DFT results

Q: What does r2SCAN give for NbWNi6 (P4/mmm)?
A: The density is 11.05 g cm⁻³, the energy relative to competing phases is 19 meV/atom, the cohesive energy Ec is 5.45 eV per atom and the total DOS at the Fermi energy is 0.48 per eV per atom.

Q: What does r²SCAN+rVV10 give for a film of monoclinic Ta6S(100) on fcc Cu(100), coincidence cell 3?
A: The interface separation energy is 3.24 J/m², the minimum interfacial distance is 2.34 Å and the ΔΦ (Ta6S relative to Cu) is -0.662 eV.

Task: estimate the r²SCAN with hybrid band edges result for amorphous Hf0.7Si0.3O1.71N0.19 on 4H-SiC (remark: a learned potential made the glass).
Answer: ΔEv (4H-SiC relative to Hf0.7Si0.3O1.71N0.19) 1.77 eV

Q: What does r²SCAN+rVV10 give for a film of hexagonal AlN(0001)A on ε-GaSe(0001)?
A: The interface separation energy is 0.973 J/m², the minimum interfacial distance is 1.96 Å and the interfacial dipole is -0.420 eV.

Q: What does r2SCAN give for the (221) surface of Er2MgSi2 (P4/mbm)?
A: The E_surf is 1.51 J/m².

Task: estimate the r²SCAN+rVV10 result for a film of orthorhombic CrSBr(001) on tetragonal AlInAs2(112) [zincblende (110)].
Answer: interface separation energy 0.183 J/m², minimum interfacial distance 3.72 Å and interfacial dipole 0.187 eV

Task: estimate the r²SCAN+rVV10 with HSE06 band edges result for orthorhombic Ag2BaSnS4(001) on top of orthorhombic Ca2Sn(100).
Answer: ΔEv (Ag2BaSnS4 relative to Ca2Sn) -0.343 eV and ΔEc (Ag2BaSnS4 relative to Ca2Sn) 0.598 eV

Task: estimate the r²SCAN+rVV10 result for a film of hexagonal Al5C3N(0001) on orthorhombic Bi2MoO6(110).
Answer: interface separation energy 0.927 J/m², minimum interfacial distance 1.86 Å and interfacial dipole -0.239 eV

Q: What does r2SCAN give for the GaAs(001)/Y interface?
A: The interface energy is -3.67 J/m².

Task: estimate the r²SCAN+rVV10 result for a film of cubic ScPt3(110) on hexagonal In2Se3(10-10).
Answer: minimum interfacial distance 2.46 Å and interfacial dipole -0.0524 eV

Q: What does r2SCAN give for TaOs (Pmma)?
A: The shear elastic modulus is 111 GPa and the Young's modulus E is 298 GPa.

Task: estimate the r²SCAN+rVV10 result for Fm-3m Al(100) on I-42d CuInSe2(110), fit 2.
Answer: minimum interfacial distance 2.39 Å and interfacial dipole -0.299 eV

Task: estimate the r²SCAN+rVV10 with HSE06 band edges result for R-3m KPrTe2(0001) on R-3c Al2O3(0001) (remark: 4f levels left out).
Answer: ΔEv (KPrTe2 relative to Al2O3) 3.01 eV and ΔEc (KPrTe2 relative to Al2O3) -3.58 eV

Task: estimate the r²SCAN+rVV10 result for Fm-3m Al(100) on C2/m Lu2Si2O7(110) (remark: this method failed a lab check: work of separation).
Answer: interface separation energy 0.780 J/m²

Task: estimate the a dielectric-dependent hybrid + SOC result for the SrTixGe1−xO3 (x = 0.5)/KxNa1−xNbO3 (x = 0.5) heterojunction, coherently strained to (001)-oriented SrTiO3 (remark: this method failed a lab check: barrier for electrons).
Answer: ΔEc (K0.5Na0.5NbO3 relative to SrTi0.5Ge0.5O3) -1.66 eV

Q: What does r²SCAN+rVV10 give for Fm-3m Au(111) on C2/c YNbO4(010) (remark: this method failed a lab check: work of separation)?
A: The interface separation energy is 0.518 J/m².